First-principles data

| Formula | System | Functional | Relative total energy (R3m phase taken as zero) [meV atom⁻¹] |
|---|---|---|---|
| moissanite-6H (silicon carbide) | initial space group P63mc | GGA-PBE | -0.28 |